DFT results

r2SCAN + transition-state theory run on interstitial H in a-InGaZnO₄ at a reduced density of 5.24 g/cm³, independent structural model 7 with 168 atoms (remark: a learned potential made the glass; not checked against measurements) finished: ratio of the proton's diffusivity to the deuteron's (at 100 °C) = 1.8, ratio of the proton's diffusivity to the deuteron's (at 200 °C) = 1.7, ratio of the proton's diffusivity to the deuteron's (at 300 °C) = 1.6, ratio of the proton's diffusivity to the deuteron's (at 400 °C) = 1.6